DFT results

Cd₃SSe₂ (space group P3m1, #156) was studied in HSE06 hybrid DFT, where its calculated electronic band gap equals 1.61 eV.